crystal & space group & case & method & remark & equilibrium E$_{a}$ for Zr-vacancy-assisted diffusion from the ground-state site, Zr-rich [eV] & activation energy for Zr-vacancy-mediated diffusion at equilibrium under B-rich conditions, referenced to the most stable site [eV] \\
\hline
ZrB2 & P6/mmm & dissolved Re, rich limits set by the pure elements or spontaneous vacancies, ignoring other compounds & RPBE on r²SCAN geometries & the same calculation in r2SCAN missed its lab check; may not be converged with the cell's size; this route is in doubt & 9.87 & 6.88 \\